Ru3Co4Ga [P4/mmm] was studied in DFT-r2SCAN, where its D(E) averaged from about 0.2 eV below to about 0.2 eV above EF equals 1.227 states/eV per atom. BaSrZr2O6 [R3m] was studied in HISS+SOC, where its calculated Eg (direct) equals 5.677 eV. Within DFT-PBEsol, Cd2SnS3 [C2/m] (C2/m order) is found to have a polycrystalline shear wave velocity of 2.288 km/s and a ΘD (elastic) of 276.6 K. FeSi5 [I4/mcm] was studied in PBEsol+DMFT, where its max. long-lived d moment (PM state) equals 0.103 μ_B, its max. instantaneous d moment equals 1.606 μ_B and its mass enhancement m*/m equals 1.098. Within SevenNet-0 (machine-learned potential), CrRu3Al2 [Cmmm] is found to have an E_form of -0.5 eV atom⁻¹. Within PET-OMat-S (machine-learned potential), AlIrLi2 [I4/mmm] is found to have a frequency of the lowest Γ-point optical mode (negative values denote imaginary frequencies) of 132.7 cm^-1. SrCoSb [P6_3/mmc] (cell parameters taken from SrPdSb) was studied in rVV10, where its total magnetic moment per atom equals 0.5 μ_B/atom. Within DFT-PBEsol, B4N2PAs [Cm] is found to have a frequency of the lowest Γ-point optical mode (negative values denote imaginary frequencies) of 162.5 cm^-1. Ga4B3N6As [R3m] was studied in DFT-r2SCAN, where its volume per atom equals 10 A^3/atom. Within DFT-HSE06, chalcopyrite CuAlS2 [I-42d] is found to have a calculated band gap Eg of 3.2 eV. Experiment gives it a band gap of 3.5 eV (chalcopyrite). ZrTi5O8 [Cmmm] was studied in DFT-r2SCAN, where its D(E) averaged from about 0.4 eV below to about 0.4 eV above EF equals 0.390 states/eV per atom. VRu3 [P6_3/mmc] was studied in mBEEF, where its D(E) averaged from about 0.2 eV below to about 0.2 eV above EF equals 1.369 states/eV per atom. Within DFT (LDA), RuCuAl4 [P4/mmm] (+2.25% biaxial strain in (001), no Poisson relaxation) is found to have a D(E) averaged from about 0.2 eV below to about 0.2 eV above EF of 0.455 states/eV per atom, an energy difference ΔE with respect to the unstrained lattice of 11.89 meV atom⁻¹ and a ⟨σ∥⟩ (tension positive) of 5.266 GPa. C10H6Cl2AuI4N2 [P-1] (biaxial ε∥ = -3%, (001) plane) was studied in r2SCAN+D3(BJ), where its D(E) averaged from about 0.4 eV below to about 0.4 eV above EF equals 0.112 states/eV per atom, its energy difference ΔE with respect to the unstrained lattice equals 1.566 meV atom⁻¹ and its ⟨σ∥⟩ (tension positive) equals -0.464 GPa. Ti4PdPtNi2Si4 [Pm] (on the lattice of Hf4PdPtNi2Si4) was studied in AM05, where its CBM effective mass equals 1.35 m0. PN9 [R-3] was studied in HSE06+D3, where its volume per atom equals 16 A^3/atom.